Computed values

non-crystalline SiO2 with 4.1 surface OH groups per square nanometer, tris(dimethylamino)silane adsorbed on a full inhibitor layer of (dimethylamino)trimethylsilane (bound by SiMe3(NMe2) + H* → SiC3H9* + C2H7N; 2.8 per nm²), 1.45 nm² surface unit cell | transition-state theory on ωB97M-V//r2SCAN+rVV10 (remark: not checked against measurements; one patch of a glass that a learned potential made; the slab has a lower form; with estimated vibrations) | log10(k_des/s⁻¹) for molecular desorption at 150 °C 11.0 | log10(k_des/s⁻¹) for molecular desorption at 250 °C 12.4